DFT results

With DFT (PBEsol), we obtain for a (1 1 0)-oriented surface of C<sub>5</sub>Nb<sub>2</sub>Ta<sub>4</sub> (#12) (13.5 Å film) a workfunction of 3.68 eV.

Calculations on a (10-10)-oriented surface of Ni<sub>4</sub>Sc<sub>3</sub>Y (#166) (3.8 Å film) with DFT (PBEsol) yield a workfunction of 2.73 eV.

With hybrid DFT (HSE06), we obtain for a (10-10) thin film of GaIrV (about 12 Å thick (on the ordered crystal's own axes)) a workfunction of 4.55 eV.

Calculations on a (11-20)-oriented surface of Ni<sub>2</sub>PtSi<sub>3</sub> (#160) (5.6 Å film) with hybrid DFT (HSE06) (remark: doubtful: the cells may differ in a second way, such as a distortion that only some of them made, so their differences needn't come from the stated change) yield a workfunction of 4.91 eV.

Calculations on a (1 1 0)-oriented surface of RuSn<sub>4</sub> (#68) (10.9 Å film) with hybrid DFT (HSE06) yield a workfunction of 4.38 eV.

With DFT (r2SCAN), we obtain for the (100) surface of TaW6 (I4/mmm) (7.9 Å film) a workfunction of 4.15 eV.

With hybrid DFT (HSE06), we obtain for a (0 0 1)-oriented surface of AlLa<sub>3</sub>Mg (#63) (10.9 Å film) a workfunction of 3.18 eV.

With hybrid DFT (HSE06), we obtain for a (1 1 0)-oriented surface of Fe<sub>2</sub>Ir (#12) (5.3 Å film) a workfunction of 4.35 eV.

Calculations on a (001) thin film of GeHfNb<sub>2</sub> (about 8 Å thick (on the ordered crystal's own axes)) with HSE12s yield a workfunction of 4.25 eV.

With hybrid DFT (HSE06), we obtain for a (0 0 1)-oriented surface of CaPRh (#198) (9.2 Å film) a workfunction of 3.87 eV.

Calculations on a 2D slab of HfSTe (#10) (4 layers) with r²SCAN+rVV10 (remark: doubtful) yield a workfunction of 5.07 eV.

Calculations on a (0 1 0)-oriented surface of MgN<sub>6</sub>Sc<sub>5</sub> (#12) (14.2 Å film) with HISS yield a workfunction of 4.36 eV.